Simulation summary

r²SCAN gives Sc<sub>7</sub>InO<sub>12</sub> [#6] (remark: doubtful: the cell and its end members may not have kept one structure) a Sc<sub>2</sub>O<sub>3</sub>–In<sub>2</sub>O<sub>3</sub> mixing energy (Pnma endmembers as reference) of 6.973 meV per atom.

r²SCAN predicts that ScIn<sub>3</sub>O<sub>6</sub> [#31] (remark: doubtful: the cell and its end members may not have kept one structure) has a Sc<sub>2</sub>O<sub>3</sub>–In<sub>2</sub>O<sub>3</sub> mixing energy (Pnma endmembers as reference) of 0.247 meV per atom.